Calculated properties

monoclinic hafnium oxide, substitutional Zr impurity at the Hf site adjacent to a substitutional N impurity at the O site, charge 0, spin 1/2, on the O site with 3 Hf at a mean 2.08 Å, about C1 symmetry, nucleus: N with 2 Hf at 2.10 to 2.11 Å and 1 Zr at 2.19 Å, part of the defect and with the most spin; HSE06 (remark: this charge is never the stable one); local p-channel spin population (PAW-sphere projection): 0.510 electrons
GaN capped with SiO2 on its polar surfaces, Si atom (bonded to 3 O at 1.60 to 1.72 Å and 1 N at 1.73 Å; 1.5 Å from the defect's centre; 1.0 Å into the amorphous SiO2 from the interface at the N face (000-1) of GaN) at an O vacancy (charge +2; 1.7 Å into the amorphous SiO2 from the interface at the N face (000-1) of GaN) in a stack; HSE06 (remark: one small model of the interface; atoms move off their sites); net charge on Si from ground-state IAO population analysis: 1.72 e
solid Mn(C7H11)(CO)3 (C7H11 has SMILES C=C(C)[CH-]C(=C)C), molecular crystal, space group P21/m, 2 formula units per primitive cell; r²SCAN-D4//rev-vdW-DF2 (remark: the same calculation in rev-vdW-DF2 missed its lab check on differences between like compounds; melting and decomposition are ignored; this method overstates metal-organics' vapor pressures, on average over tenfold); decadic logarithm of the saturation pressure p_sat in Pa at 0 °C: 0.6; decadic logarithm of the saturation pressure p_sat in Pa at 25 °C: 1.9; decadic logarithm of the saturation pressure p_sat in Pa at 50 °C: 2.9; decadic logarithm of the saturation pressure p_sat in Pa at 100 °C: 4.6; T_sub(P_vap = 1 Torr): 304 K
Y2Si2O7 glass, one Ar atom; r²SCAN+rVV10 (remark: not checked against measurements; a learned potential made the glass); ΔE_sol (free gas → lowest-energy site, negative if exothermic, median over 5 cells): 0.45 eV; ZPE-corrected solution energy at the most stable site (relative to the free gas, negative if bound, median of 5 cells): 0.48 eV
amorphous SiO2 with a surface F coverage of 4.1 nm⁻², etch step (*O)3SiF + COF2(g) → (*O)2SiF2 + *OCOF (COF2 breaking the Si-O back bond), at the Si that starts bonded to F at 1.56, O at 1.61, O at 1.62 and O at 1.64 Å, whose 1.64 Å bond breaks, 1.45 nm² cell; HSE06-D3(BJ)//r²SCAN+rVV10 (remark: one edge is a state of the slab's back; one patch of a glass that a learned potential made; one site of one small amorphous model; the surface is metastable, as it has a lower form); calculated E_gap (thin slab, incl. surface states, before reaction): 7.63 eV; vacuum-aligned HOMO level of the starting slab: -9.82 eV; slab LUMO energy vs. vacuum before the reaction step: -2.19 eV; calculated thin-slab band gap including surface states at the transition state: 7.66 eV; calculated thin-slab energy gap with the products still on the surface, taking surface states into account: 7.72 eV
β-silicon nitride, substitutional Ti impurity at the Si site adjacent to a substitutional C impurity at the Si site, net spin 1 μB at charge -1 and 0 μB at charge -2, in a metastable form at charge -1; DD-r²SCAN (remark: the spin is unsure; a lower electronic state was found; such values missed their lab check); vertical emission energy for radiative electron capture at charge state -1: 1.61 eV; vertical defect-to-conduction-band transition energy, initial charge -2: 4.44 eV; vertical emission energy for radiative hole capture at charge state -2: 2.52 eV; vertical valence-band-to-defect transition energy, initial charge -1: 5.34 eV
hydroxylated (001) surface of monoclinic ZrO2 with 7.5 bridging OH groups per nm², Hf atom (in Cl2HHfO; bonded to O and 2 Cl, and to 3 O of the surface) of the adsorbed product of the step O-HfCl3* + H2O → O-HfCl2(OH)* + HCl (earlier: HfCl4 binds at O-H and loses Cl as HCl), coverage 0.93 per nm²; r²SCAN on r²SCAN+rVV10 geometries (remark: the product may have lower forms); initial-state Bader charge of Hf (no core hole): 2.58 e; final-state partial charge on Hf from Bader analysis, including the charge of the core hole: 2.68 e; screening electrons gained by the adsorbate with the core hole (Bader count, which overstates charge transfer): 0.42
initially bare NiAl(110), then modified (added Cl: 4.3 per nm²), recoil ejection of Cl from the surface, kick along the outward normal to the Cl atom, which has 1 Cl-Ni and 1 Cl-Al bonds to the surface and is outermost, 0.92 nm² cell at 0 K, one trajectory after a recoil of 4.006 eV; r²SCAN molecular dynamics; perpendicular kinetic energy E⊥ of Cl at 13.01 fs: 3.30 eV; perpendicular kinetic energy E⊥ of Cl at 24.18 fs: 2.54 eV; perpendicular kinetic energy E⊥ of Cl at 39.81 fs: 1.77 eV; perpendicular kinetic energy E⊥ of Cl at 55.18 fs: 1.30 eV; perpendicular kinetic energy E⊥ of Cl at 76.79 fs: 0.93 eV; perpendicular kinetic energy E⊥ of Cl at 100.16 fs: 0.78 eV
InGaZnO4 in the amorphous phase, O atom (bonded to 2 In, 1 Ga and 1 Zn; 2.41 Å from the defect) at an O vacancy holding one H (charge -1; as H on metal; the missing O was bonded to 3 In; nearest metals In at 1.7 Å, In at 1.8 Å, In at 2.2 Å, Zn at 3.1 Å and In at 3.2 Å); r²SCAN (remark: such values missed their lab check; a learned potential made the glass; it may ionize in a larger cell; metals trap two of the electrons, and in HSE06 such forms are almost never as stable as charge +1); ¹⁷O C_Q: -1.46 MHz; electric-field-gradient (EFG) asymmetry η: 0.67
disilicon dinitride oxide in Cmc21, no. 36, substitutional Ni impurity at the Si site, net spin 4 μB at charge 0 and 3 μB at charge -1; HSE06 (remark: the spin is unsure; such energies were too low in their lab check); vertical emission energy for radiative electron capture at charge state 0: 4.70 eV; vertical defect-to-conduction-band transition energy, initial charge -1: 6.20 eV; vertical emission energy for radiative hole capture at charge state -1: 0.40 eV; vertical valence-band-to-defect transition energy, initial charge 0: 1.90 eV
Ti–O bond rupture upon HF2⁻ attack on the Ti-silicate model compound Ti(OH)3-OSi(OH)3 in aqueous media, 3 further explicit waters, etchant at 1 mol/L, a path on which the metal first binds the new group; ωB97M-V/SMD//B3LYP-D4 (remark: this method missed its lab check; the metal has fewer neighbors than in many solids, so may react far more easily than its film; the metal may hold too few waters; ωB97M-V's barriers on metals are below measured ones; forms with a further bridge, which can be much lower, were left out); Gibbs free energy of activation ΔG‡ at 25 °C for the greatest climb from the reactants or any previously reached minimum: 34.6 kJ mol⁻¹; log10 of the per-bond transition state theory rate in s⁻¹ at 25 °C in 1 M etchant: 6.7
gas-phase dissociative electron attachment e⁻ + AlMe2(OSiMe3) → AlMe(OSiMe3) + CH3⁻; CCSD(T)//ωB97X-D3(BJ) (remark: not checked against measurements); thermochemical threshold Eth(0 K): 3.49 eV
pristine Ir(111) slab, band of the Ir-C stretch of CH3 bonded to Ir (one mode per cell) at the reacting site after the step SiMe3* → SiMe2* + Me* (earlier: SiMe3(NMe2) dissociates at its bond to NMe2), 1.0 nm² cell; PBEsol (remark: such values missed their lab check in r2SCAN+rVV10; the product may have lower forms); harmonic vibrational wavenumber ν̃: 510 cm⁻¹
t-phase ZrO2 (space group P42/nmc) with 3.12 cation% Ba and 3.12 cation% Mo, stress-free, one quasi-random Zr30BaMoO64 cell; HSE06 on r²SCAN+rVV10 geometries (remark: not checked against measurements); highest occupied level relative to that of the polar Pca2_1 phase, aligned at the anions: -0.19 eV; CBM relative to the polar Pca21 phase's CBM, anion-aligned: 0.45 eV
nitrogen incorporated in place of oxygen in an amorphous Ga-Zn-O network (Ga-to-Zn ratio of 1 to 1), at an O site originally bonded to Ga at 1.85 Å, Ga at 1.86 Å, Ga at 1.87 Å; HSE06 (remark: a learned potential made the glass; not checked against measurements, and a related check on crystals missed; the RPA puts such levels lower in energy; one site in one model); trap depth Ec − Et (+1/−1): 1.37 eV
amorphous oxide of In and Zn in the atomic ratio 1:3, Zn atom (bonded to 4 O; 3.71 Å from the defect) at an O vacancy (charge +2; the missing O was bonded to 1 In and 3 Zn; nearest metals Zn at 2.2 Å, Zn at 2.2 Å, In at 2.6 Å, Zn at 2.6 Å and Zn at 3.5 Å); LAK on r²SCAN geometries (remark: such values missed their lab check; a learned potential made the glass); ⁶⁷Zn NMR quadrupolar coupling parameter C_Q: 26.5 MHz
bixbyite indium oxide in Ia-3, no. 206, F interstitial adjacent to a substitutional Mg impurity at the In site, charge -1, spin 1/2, on the In site with 6 O at a mean 2.18 Å, about C1 symmetry, nucleus: O with 3 In at 2.12 to 2.18 Å and 1 Mg at 2.19 Å, 2.61 Å from the atom with the most spin; HSE06 (remark: a lower, rearranged state exists); local p-channel spin population (PAW-sphere projection): 0.059 electrons
tantalum in Im-3m, no. 229, Ta vacancy adjacent to a N interstitial; r²SCAN (remark: not checked against measurements); formation energy above that of the most favorable N site: 2.80 eV
conversion of adsorbed Co(CH2CHCH2)(CO)3 and adsorbed hydrogen into adsorbed Co(CO)3 and adsorbed CH3CHCH2 on Co/Si-terminated CoSi2(110); rev-vdW-DF2 (remark: this method puts whole depositions too far uphill; an adsorbed state has a lower form, perhaps behind a barrier); reaction energy with each species adsorbed separately: -3.02 eV
zinc-blende ZnSe in F-43m, In on Zn's site next to Li on Zn's site, charge 0; r²SCAN; Bader charge of one Se atom 1.5 Å from the defect center: -0.86 e; Se Bader charge (mean of 2 atoms, 3.2 Å from defect centre): -0.90 e; Se Bader charge (mean of 2 atoms, 3.3 Å from defect centre): -0.79 e; Bader charge of one Se atom 4.2 Å from the defect center: -0.90 e; Bader charge of one Se atom 4.4 Å from the defect center: -0.79 e; Zn Bader charge (mean of 2 atoms, 4.5 Å from defect centre): 0.80 e
H elimination from the amidinate complex Rh(Me-amd)(CO)2* to Rh(CH3NC(CH3)NCH2)(CO)2* + H* on the CO-covered (7.6 per nm²) (111) face of rhodium, 1.57 nm² cell, Me-amd: N,N'-dimethylacetamidinate; harmonic transition-state theory on r²SCAN+rVV10//rev-vdW-DF2 (remark: the same calculation in rev-vdW-DF2 missed its lab check on clean surfaces' barriers; the slab's lower magnetic state isn't used; may be too fast, as any rise to the separated fragments isn't counted); log10 of the forward rate coefficient in s⁻¹ at 200 °C: 9.1; log10 of the forward rate coefficient in s⁻¹ at 300 °C: 10.2; log10 of the forward rate coefficient in s⁻¹ at 400 °C: 10.9
bare θ-TaN(0001), ending in Ta, Cl atom (bonded to 3 Ta of the surface) of reacted SiMe3Cl (split into C2H6Si (on Ta), CH3 (on Ta) and Cl (on Ta)), coverage 1.12 per nm²; r²SCAN ΔSCF on r²SCAN+rVV10 geometries (remark: its lab check passed, but had no case like this; the surface is metastable, as it has a lower form; other products may be lower); Cl 2p3/2 core-level binding energy (CLBE, Fermi-level reference, aligned to one measured peak): 199.70 eV
Si22C22O33H66 model of organosilicate glass (SiCOH) with a methyl-to-silicon ratio of 1, reaction Si-O + H2S → Si-SH + H-O of one molecule with one Si-O bond, at one 1.63 Å bond picked for a low transition state, with the attacked Si bonded to 3 O and 1 C, and the leaving O to 2 Si at an angle of 132° to the bond, with the molecule beside it, before it reacts; r²SCAN+rVV10 (remark: the glass is a bond-switching model); Bader charge on the attacked Si atom: 3.16 e; net atomic charge of the leaving O from Bader analysis: -1.64 e; net Bader charge on the reacting molecule's S: -0.01 e; Bader charge of the transferred hydrogen: 0.02 e
pristine Al(111) slab, band of the C-H stretch of CH bonded to two C and Ru (5 modes per cell) at the reacting site after the step RuCp2 → Ru(C5H5)* + C5H5*, 1.1 nm² cell; PBEsol (remark: not checked against measurements; the product may have lower forms); infrared intensity I⊥ (per cell, field perpendicular to the surface plane): 2.2 km/mol